Calculated properties

HfSn4Se10 (P-3m1) (-4.5% uniaxial deformation along [1-100], cell otherwise fixed) was studied in HSE06+D3, where its mean distance to the closest neighbouring atom equals 2.640 Å, its shortest Hf nearest-neighbour distance equals 2.633 Å and its distance from Hf to its farthest first-shell neighbor equals 2.665 Å.
Within AM05, Ca2MgPt4Ge3 (P-4m2) ((110) in-plane biaxial strain of -1%) is found to have a density of states within about 0.2 eV of the Fermi energy of 0.531 states/eV per atom.
Within GGA-PBEsol, Hf2TiRu (P4/mmm) is found to have a volume per atom of 17.8 Å³ per atom.
Within N12, Co6AgRu2Al6 (Fmmm) is found to have a net magnetization of 0.45 μB per atom.